Calculated properties

Ta2AlC [No. 194], B at a vacancy trap on the Ta sublattice, B coordination: 2 Al + 4 Ta, one Al relocated (Al site → Ta site)
functional: PBEsol on rescaled r²SCAN geometries
remark: not checked against measurements; the lowest interstitial has a host atom off its site, which may take a high barrier to reach; in the undisturbed crystal it would dissolve less, bind to vacancies more strongly and perhaps move faster; a site further from the vacancy may bind it more
Eb of interstitial B to the vacancy (no ZPE, Eb > 0 for attraction): 0.55 eV
B–vacancy binding energy (relative to interstitial B, positive for attraction, with r2SCAN ZPE correction): 0.63 eV

Au [Fm-3m], B trapped at a vacancy, B next to 5 Au
functional: PBEsol on rescaled r²SCAN geometries
remark: not checked against measurements
Eb of interstitial B to the vacancy (no ZPE, Eb > 0 for attraction): 0.13 eV
B–vacancy binding energy (relative to interstitial B, positive for attraction, with r2SCAN ZPE correction): 0.12 eV